DFT-PBE gives Se substituting for Sb in InGaSbAs (P3m1) (25% Se) a DOS near EF (about ±0.4 eV) of 0.194 states/eV per atom. DFT-r2SCAN gives Ti2WMoS8 (P3m1) (remark: doubtful) a DOS near EF (about ±0.4 eV) of 0.151 states/eV per atom. PW91 predicts that neutral antisite Si on the Ge sublattice in V6GeSi (Pm-3, cubic) (32-atom cell) (remark: doubtful) has a DOS near EF (about ±0.4 eV) of 1.162 states/eV per atom. DFT (LDA) gives a B-on-C substitution in Si4CGe3 (P1, triclinic) (1 in 4) a DOS near EF (about ±0.4 eV) of 0.106 states/eV per atom. DFT-PBE predicts that InBP2 (R3m, rhombohedral) has a DOS near EF (about ±0.4 eV) of 0.094 states/eV per atom. DFT-PBE predicts that a Sb-on-Ta substitution in TaIrO4 (Pmn2_1, orthorhombic) (12.5% Sb) has a DOS near EF (about ±0.4 eV) of 0.290 states/eV per atom. r²SCAN+D3(BJ)-ATM gives neutral F in an interstitial position in α-Sn (Fd-3m, cubic) (32-atom cell) a DOS near EF (about ±0.4 eV) of 0.105 states/eV per atom. rev-vdW-DF2 predicts that a Bi-on-W substitution in TiW2CN2 (P-6m2, hexagonal) (1 in 8) has a DOS near EF (about ±0.4 eV) of 0.341 states/eV per atom.